Calculated properties

Calculations on Cd5MgS4SeTe [Cm, no. 8] with LAK (remark: doubtful: it includes the strain energy of another functional's geometry) yield an energy of mixing from MgCd5S4Te2 and MgCd5S4Se2 in the Cm structure of 5.127 meV/atom.